Mn substituting for Cu at the coincidence interface of Al-terminated θ-CuAl2(001) with O-terminated α-quartz SiO2(0001), area per solute 1.08 nm², supercell with 3:5 surface cells, rotation angle 15°, in-plane strains in SiO₂ of 3.5% and -0.4% by r²SCAN (remark: not checked against measurements; an idealized interface, with no sites tried inside the SiO2; the partner has distorted) -> solute binding energy at the most stable site relative to a substitutional site in bulk CuAl₂, negative if bound -0.24 eV